Simulation summary

Ca3Fe2AlSi3 (space group P63/mmc); PBE; heat of formation: -0.2 eV per atom
In$_{2}$GeSiO$_{7}$ (space group Cm, #8); PBEsol (remark: doubtful: it includes the strain energy of another functional's geometry); heat of formation: -2.0 eV per atom
HfVTe$_{4}$ (space group P2/m, #10); r2SCAN (remark: doubtful: it includes the strain energy of another functional's geometry); heat of formation: -0.7 eV per atom
ZrNbSi$_{2}$ (space group Pmc2$_{1}$, #26); PBEsol; heat of formation: -0.8 eV per atom
AgScTa$_{2}$O$_{7}$ (space group P4/mmm, #123); MACE-MPA-0+D3(BJ) (machine-learned potential); heat of formation: -2.5 eV per atom
ordered Mg$_{0.5}$Zn$_{0.5}$Al$_{2}$O$_{4}$ (space group F$\bar{4}$3m, #216); r2SCAN (remark: doubtful: it includes the strain energy of another functional's geometry); heat of formation: -3.0 eV per atom
CuCo$_{3}$PtNi$_{3}$ (space group P$\bar{4}$m2, #115); vdW-DF-cx; heat of formation: 0.0 eV per atom
CaZrO$_{2}$Se (space group P4/mmm, #123); MACE-MPA-0 (machine-learned potential); heat of formation: -2.5 eV per atom
ZrSiC$_{2}$ (space group Pm, #6); r2SCAN (remark: doubtful: it includes the strain energy of another functional's geometry); heat of formation: -0.3 eV per atom
ZnInAlO$_{4}$ (space group Imma, #74); PBEsol; heat of formation: -2.1 eV per atom
ordered AlP$_{0.4}$As$_{0.6}$ (space group R3m, #160); PBE+D3; heat of formation: -0.6 eV per atom
Ga$_{5}$AlAs$_{6}$ (space group P3m1, #156); rev-vdW-DF2; heat of formation: -0.3 eV per atom
ZrTiSi2 (space group Pmmm); LDA; heat of formation: -0.6 eV per atom
CrMn$_{2}$PO$_{7}$ (space group Cm, #8); PBE+U; heat of formation: -2.3 eV per atom
WMoSe2Te2 (space group P3m1); PBE+D3(BJ); heat of formation: -0.4 eV per atom
SrPbZr$_{2}$O$_{6}$ (space group P4/mmm, #123); vdW-DF-cx; heat of formation: -3.1 eV per atom